HSE06 predicts that ZnMgGe2As3P (P1, No. 1) has a calculated E_gap of 1.47 eV.
the RPA on the bulk modulus (on r2SCAN's orbitals) gives WTa (Fd-3m, No. 227) a B_0 (RPA) of 267 GPa.
r2SCAN predicts that Ga2Fe2Ge3 (C2/m, No. 12) has a calculated E_gap of 0.00 eV.
r2SCAN gives GeIrO3 (P-3m1, No. 164) a heat of formation of -1.05 eV per atom.
r2SCAN, by a search for non-collinear orders gives TaFeO4 (Pmc21, No. 26) a net moment μ_net with unconstrained spin directions of 0.00 μB per formula unit.
r2SCAN predicts that CrB-type NbB (Cmcm, No. 63) (spin polarization neglected) has a crystal density of 7.54 g/cc, a cohesive energy of the solid of 7.16 eV per atom and a total DOS at the Fermi energy of 0.233 per eV per atom. When NbB (Cmcm) is measured, the density is 7.5 g/cm³ (theoretical (X-ray) density).
r2SCAN predicts that Fe2Al5Ge3 (Cmc21) has a crystal density of 5.11 g/cc, a signed distance to the hull of all other phases (positive above) of 174 meV/atom, a cohesive energy of the solid of 3.88 eV per atom and a total DOS at the Fermi energy of 0.26 per eV per atom.
r2SCAN gives Au2RuO6 (P-1) a total magnetic moment per atom of 0.00 μB per atom.